Computed values

Al2Cu in I4/mcm, Hf impurity, rich limits from the elemental reference phases or the onset of spontaneous vacancy formation, neglecting secondary compound phases | r2SCAN (remark: this method missed its lab check) | equilibrium E_a for Al-vacancy-assisted diffusion from the ground-state site, Cu-rich: 1.76 eV | equilibrium E_a for Al-vacancy-assisted diffusion from the ground-state site, Al-rich: 2.00 eV
ScAl3 in Pm-3m, Hf impurity, rich limits from the elemental reference phases or the onset of spontaneous vacancy formation, neglecting secondary compound phases | RPBE on r²SCAN geometries (remark: the same calculation in r2SCAN missed its lab check; this route is in doubt) | equilibrium E_a for Al-vacancy-assisted diffusion from the ground-state site, Al-rich: 4.92 eV | equilibrium E_a for Al-vacancy-assisted diffusion from the ground-state site, Sc-rich: 2.01 eV